Computed values

r²SCAN gives A15 AuNb3 (under biaxial strain of +3% in the (111) plane, other dimensions fixed) a theoretical E_g of 0.0 eV. In the lab, unstrained AuNb3 (A15, Pm-3n) shows a band gap of 0 eV (a metal, no gap). r²SCAN predicts that CoCu2Sr2O2S2 (space group No. 139) has a theoretical E_g of 0.0 eV.